crystal & space group & case & method & remark & E_surf [J m-2] \\
\hline
chalcopyrite CdSnP₂ & I-42d & (0 0 1) surface & r2SCAN meta-GGA & - & 0.7 \\
Ca5P8 & C2/m & (10-1) surface & r2SCAN meta-GGA & - & 0.7 \\
LaPoF & P6₃/mmc & (10-13) surface & r2SCAN meta-GGA & - & 0.6 \\
Sn₂TeS & Pm & (1 1 -1) surface & r2SCAN+rVV10 & perhaps lowered by a distortion & 0.3 \\
Ca₂PtN₂ & I4/mmm & (1 1 0) surface & r2SCAN meta-GGA & - & 0.7 \\
BiIn2O5 & C2/c & (10-1) surface & r2SCAN meta-GGA & - & 0.7 \\
BaBi2Nb2O9 & I4/mmm & (105) surface, another cut & r2SCAN meta-GGA & may be polar & 1.1 \\
Zr₃Si₂ & P4/mbm & (2 1 0) surface & r2SCAN meta-GGA & - & 2.2 \\
Mn₂Pd₅Sn & Pbam & (0 1 1) surface & r2SCAN+rVV10 & - & 1.9 \\
Cu₂ZnGeTe₄ & I-42m & (1 1 2) surface & r2SCAN+rVV10 & - & 0.5 \\
MnP-type NiGe & - & (0 1 1) surface, non-spin-polarized & r2SCAN+rVV10 & - & 1.6 \\
wurtzite-derived BeSiN₂ & - & (1 2 0) surface & r2SCAN+rVV10 & - & 2.8 \\
Ba2Pd(AsO4)2 & C2/m & (001) surface & r2SCAN meta-GGA & - & 0.3 \\
Sc₂CuGa₃ & Pmm2 & (1 0 1) surface & r2SCAN meta-GGA & - & 1.4 \\
Ag₂ZnSiO₄ & Pc & (0 1 1) surface & r2SCAN+rVV10 & - & 0.9 \\
FeSi-type RuSi & P213 & (201) surface & r2SCAN meta-GGA & - & 2.3 \\
NaAu₄Ga₂ & P2₁/c & (1 0 0) surface & r2SCAN meta-GGA & - & 0.7 \\
CuCd₂GaS₄ & I-42m & (2 1 1) surface & r2SCAN meta-GGA & - & 0.6 \\
MnFe₁₄Al & Cmmm & (1 0 1) surface & r2SCAN meta-GGA & - & 2.5 \\
SbTe₂ & P-3m1 & (11-21) surface & r2SCAN+rVV10 & - & 0.3 \\
BiCuPdSe3 & P212121 & (001) surface & r2SCAN meta-GGA & - & 0.2 \\
Ba₅Bi₃ & P6₃/mcm & (0001) surface & r2SCAN+rVV10 & - & 0.5 \\
SrAg₂In₅ & Immm & (1 0 0) surface & r2SCAN meta-GGA & - & 0.6 \\
AuSb & Fm-3m & (3 1 1) surface & r2SCAN meta-GGA & - & 0.6 \\